When As2 Ge3 Te6 (R-3m) is calculated with r²SCAN with spin–orbit coupling (remark: The undoped crystal's own electrons and holes change the coefficient by 10 μV/K or more up to 10¹⁸ per cm³ at 300 K, up to 10¹⁹ at 600 K and up to 10²⁰ at 900 K, and the second set's often at heavier doping and lower temperature too. Those values hang on the gap, and on giving electrons and holes the same relaxation time. r2SCAN usually makes a gap too narrow), the undoped Seebeck coefficient (a, 300 K) is 43 μV/K, the undoped Seebeck coefficient (a, 600 K) is 39 μV/K, the undoped Seebeck coefficient (a, 900 K) is 4 μV/K, the undoped Seebeck coefficient (c, 300 K) is 253 μV/K, the undoped Seebeck coefficient (c, 600 K) is 225 μV/K and the undoped Seebeck coefficient (c, 900 K) is 98 μV/K.

When the 193Ir Mössbauer effect in Ir1 Zn6 Zr2 (P-3m1) is calculated with DFT-r2SCAN, the quadrupole splitting (Ir) is 0.51 mm/s, the field gradient Vzz (Ir) is 3.31 ×10²¹ V/m² and the field gradient's asymmetry (Ir) is 0.00.

When a vacant oxygen site (Vac_O) in Cd2 O1 Se1 (I-42d) (growth conditions giving the lowest defect formation energy) is calculated with r²SCAN with HSE06 band edges (remark: further charges may be stable), the formation energy with Fermi level at valence band top (charge +2) is -1.25 eV, the formation energy with Fermi level at valence band top (charge +1) is -0.44 eV and the formation energy with Fermi level at valence band top (charge 0) is 0.39 eV.

When Ir3 La2 Mn1 (R-3m) is calculated with r²SCAN with spin–orbit coupling, the magnetic anisotropy constant is 1.30 MJ/m³.

We ran DFT-r2SCAN on Ba2 Ir1 O6 Pt1 (C2/m) and found that its calculated least direct gap is 0.41 eV and its calculated band gap with spin-orbit coupling is 0.11 eV.

We ran DFT-r2SCAN on Sr5Sn2As (I4/mcm) and found that its magnetic moment is 0.00 μB per atom.

We ran HSE06 with spin–orbit coupling on holes in the valence band of 8H-ZnS and found that its Seebeck coefficient at 900 K (doping 1e+18 per cm³) is 723 μV/K, its Seebeck coefficient at 900 K (doping 1e+19 per cm³) is 525 μV/K and its Seebeck coefficient at 900 K (doping 1e+21 per cm³) is 153 μV/K.

We ran r²SCAN with HSE06 band edges on an oxygen self-interstitial (O_i) in beta-MgMoO4 (C2/m) (growth conditions giving the lowest defect formation energy) (remark: further charges may be stable) and found that its formation energy with Fermi level at valence band top (charge +2) is 0.57 eV and its formation energy with Fermi level at valence band top (charge +1) is 0.89 eV.

When Ag2 S2 Se2 Sn1 Sr1 (C2) is calculated with r²SCAN+rVV10, the rms displacement along one axis at 298 K (Ag) is 0.164 Å, the rms displacement along one axis at 298 K (Sr) is 0.139 Å, the rms displacement along one axis at 298 K (Sn) is 0.108 Å, the rms displacement along one axis at 298 K (Se) is 0.121 Å and the rms displacement along one axis at 298 K (S) is 0.126 Å.

When conduction-band electrons in naldrettite (Pd2Sb) is calculated with HSE06 with spin–orbit coupling, the Seebeck coefficient at 900 K (doping 1e+21 per cm³) is 3 μV/K.

We ran r²SCAN+rVV10 on honeycomb Li2IrO3 and found that its magnetic moment is 0.00 μB per atom.

We ran DFT-r2SCAN on ErPt3 on ZnO(0001) and found that its interface energy is -0.66 J/m².

When CoIrSb6 (C2/m) is calculated with DFT-r2SCAN, the field gradient Vzz (Ir) is -4.34 ×10²¹ V/m², the field gradient's asymmetry (Ir) is 0.45, the quadrupole coupling size (Ir) is 85.7 MHz and the highest NQR line (Ir) is 44.3 MHz.

We ran DFT-r2SCAN on C2 Rh1 Y1 (Amm2) and found that its daylight through a 10 nm film is 40 %.

When Ag3 Sb1 Se4 (I-42m) is calculated with HSE06 with spin–orbit coupling, the undoped Seebeck coefficient (a, 300 K) is -589 μV/K, the undoped Seebeck coefficient (a, 600 K) is -277 μV/K, the undoped Seebeck coefficient (a, 900 K) is -174 μV/K, the undoped Seebeck coefficient (c, 300 K) is -572 μV/K, the undoped Seebeck coefficient (c, 600 K) is -270 μV/K and the undoped Seebeck coefficient (c, 900 K) is -165 μV/K.

When Cr1 Fe1 Ga1 Ru1 (Imm2) is calculated with DFT-r2SCAN, the magnetisation is 0.11 T and the spin polarisation at Fermi level is -47 %.

When Pt2 Rh5 W1 (I4/mmm) is calculated with DFT-r2SCAN, the field gradient Vzz (Pt) is 4.96 ×10²¹ V/m² and the field gradient's asymmetry (Pt) is 0.00.

We ran DFT-r2SCAN on Ga1 Ir2 Sr2 (C2/c) and found that its field gradient Vzz (Ir) is -25.0 ×10²¹ V/m² and its field gradient's asymmetry (Ir) is 0.39.

We ran DFT-r2SCAN on Mn1 Pt2 Zn6 (C2/m) and found that its field gradient Vzz (Pt) is -2.68 ×10²¹ V/m² and its field gradient's asymmetry (Pt) is 0.62.

When H2 Hg1 O12 P4 (P21/c) is calculated with DFT-r2SCAN, the field gradient Vzz (Hg) is 19.8 ×10²¹ V/m², the field gradient's asymmetry (Hg) is 0.34, the quadrupole coupling size (Hg) is 185 MHz and the highest NQR line (Hg) is 94.4 MHz.

We ran DFT-r2SCAN on the 197Au Mössbauer effect in Au1 Pd4 Sn1 (C2/m) and found that its quadrupole splitting (Au) is 1.38 mm/s, its field gradient Vzz (Au) is 12.6 ×10²¹ V/m² and its field gradient's asymmetry (Au) is 0.43.

When Mn1 Pd1 Te2 (R3m) is calculated with r²SCAN with spin–orbit coupling, the orbital moments (spins along c, Mn) is 0.026 μB, the orbital moments (spins along a, Mn) is 0.041 μB and the orbital moments (spins along a, Pd) is 0.012 μB.

We ran r²SCAN with spin–orbit coupling on Br8 Fe2 Sn1 (C2/m) and found that its magnetic anisotropy constant is 0.042 MJ/m³ and its magnetic anisotropy energy is 0.047 meV per magnetic atom.

When Mn1 Ni5 Zn2 (I4/mmm) is calculated with r²SCAN with spin–orbit coupling, the orbital moments (spins along c, Mn) is 0.016 μB and the orbital moments (spins along a, Mn) is 0.015 μB.

When Ga2AsP(001) [zincblende (100)] on top of GaAs(100), lattice match 2 is calculated with r²SCAN+rVV10, the work of separation is 2.38 J/m² and the interface dipole is 0.01 eV.

When Be2 Se1 Te1 (P-4m2) is calculated with DFT-r2SCAN (remark: signs depend on the cell's orientation), the electrons' part of the Pockels coefficient (r51) is -0.51 pm/V and the electrons' part of the Pockels coefficient (r13) is -0.51 pm/V.

When Ca4DyO(BO3)3 (Cm) (at 300 K) is calculated with DFT-r2SCAN, the frequency below which heat is carried in 100 nm grains (50%) is 90 cm-1 and the frequency below which heat is carried in 100 nm grains (90%) is 287 cm-1.

When Ag2S (Cmcm) is calculated with GW (G0W0@r²SCAN), the calculated least direct gap is 2.35 eV, the calculated band gap with spin-orbit coupling is 2.21 eV and the calculated least direct gap with spin-orbit coupling is 2.35 eV. Experimentally, Ag2S (P21/c) has a band gap of 1.1 eV.

We ran r²SCAN with spin–orbit coupling on Al2 Co1 Cr1 Ir2 V2 (P-4m2) and found that its orbital moments (spins along c, V) is 0.004 μB, its orbital moments (spins along c, Cr) is 0.043 μB, its orbital moments (spins along c, Co) is 0.020 μB, its orbital moments (spins along a, V) is 0.011 μB and its orbital moments (spins along a, Co) is 0.021 μB.

When Mn on Zr's site in reidite (ZrSiO4) (I41/a) (in the growth that favours it most) is calculated with r²SCAN with HSE06 band edges, the formation energy with Fermi level in mid gap is 1.46 eV.

When Fe1 Ge1 Mn1 Nb1 (F-43m) is calculated with r²SCAN with spin–orbit coupling, the orbital moments (spins along c, Mn) is 0.024 μB, the orbital moments (spins along c, Fe) is 0.050 μB, the orbital moments (spins along a, Mn) is 0.014 μB and the orbital moments (spins along a, Fe) is 0.039 μB.

We ran DFT-r2SCAN on Hf2 Ir1 Mn1 (P4/mmm) and found that its field gradient Vzz (Ir) is -19.7 ×10²¹ V/m², its field gradient's asymmetry (Ir) is 0.00, its quadrupole coupling size (Ir) is 389 MHz and its highest NQR line (Ir) is 194 MHz.